DFT results

Na2MnSc2S6 in C2/m; DFT (r2SCAN); nearest neighbours (Mn–S) 2.39 Å; nearest neighbours (Sc–S) 2.57 Å; nearest neighbours (Na–S) 2.83 Å
In1 La1 Sn6 in P4/mmm; DFT (r2SCAN); wavelength (dip in reflectance) 540 nm; reflectance (dip in reflectance) 72 %
scandium tungstate in Pbcn; r2SCAN+SOC; valence spin splitting 0.00 meV; valence spin splitting coefficient α 0.00 eV Å; conduction spin splitting 0.00 meV; conduction spin splitting coefficient α 0.00 eV Å
As1 Au1 Ge1 in C2; hybrid DFT (HSE06); calculated band gap 0.45 eV
bismuth zinc titanate in P4mm; r2SCAN+rVV10; energy above hull 69 meV/atom; cohesive energy 4.86 eV/atom; density 7.82 g/cm³; formation energy with spin-orbit coupling -1.895 eV/atom
La1 Rh8 Sr3 in R3m; DFT (r2SCAN); shear modulus 41.7 GPa; Young's modulus 113 GPa; Poisson ratio 0.35; density 8.97 g/cm³; hydrostatic bulk modulus 125 GPa; universal anisotropy index 0.11
Fe2P-type barium chloride; r2SCAN+rVV10; hole mass (in the ab plane) 3.4 m_e; hole mass (along c) 1.8 m_e
Co1 Mn3 in Immm; DFT (r2SCAN); plasma frequency 3.11 eV; rms Fermi velocity 3.05 ×10⁵ m/s; resistivity times mean free path 17.9 ×10⁻¹⁶ Ω m²; lowest plasma frequency 2.69 eV; highest plasma frequency 3.56 eV; resistivity times mean free path along best axis 15.9 ×10⁻¹⁶ Ω m²